Computed values

BEEF-vdW gives V10CoNi (space group C2/m, no. 12) (remark: doubtful: the cell and its end members may not have kept one structure) an energy of mixing from V5Co and V5Ni in the Cmmm structure of 2.057 meV/atom.